Calculated properties

crystal & space group & functional & net moment [μB/atom] \\
\hline
triclinic C16H22N8NiO10 & P-1 & r2SCAN+rVV10 & 0.0 \\